compound	case	functional	remark	result
bilayer of H-WSTe (Te-W-S from the bottom) on MoSe2 midway between AbA BaB and AbA CbC stacking	sites lettered from the bottom, anions in capitals, strained to a common lattice	HSE06-D3(BJ) on r2SCAN+rVV10 geometries	not checked against measurements; sensitive to the layer spacing, which this method didn't relax	energy relative to AbA BaB stacking 57.72 meV per unit cell
bilayer of WSSe (S-W-Se from the bottom) in AbA CbC stacking	sites lettered from the bottom, anions in capitals	optB86b-vdW	not checked against measurements; sensitive to the choice of valence shells	energy relative to AbA BaB stacking 21.18 meV per unit cell; interlayer spacing between the facing atomic planes 3.226 Å
bilayer of MoSSe (S-Mo-Se from the bottom) on MoSSe (Se-Mo-S from the bottom) in AbA CbC stacking	sites lettered from the bottom, anions in capitals	r2SCAN+rVV10	not checked against measurements	energy relative to AbA BaB stacking 9.29 meV per unit cell; interlayer spacing between the facing atomic planes 3.107 Å; interlayer shear mode of rigid layers 16.4 cm-1; interlayer breathing mode of rigid layers 29.9 cm-1
WSSe-on-MoSe2 bilayer in metal-over-metal AbA CbC stacking (S-W-Se, S facing MoSe2)	sites lettered from the bottom, anions in capitals, strained to a common lattice	DFT (LDA)	not checked against measurements	energy relative to AbA BaB stacking 27.21 meV per unit cell; interlayer spacing between the facing atomic planes 3.077 Å; electrostatic potential step (vacuum above minus below) 613.6 mV; interlayer shear mode of rigid layers 13.0 cm-1; interlayer breathing mode of rigid layers 24.6 cm-1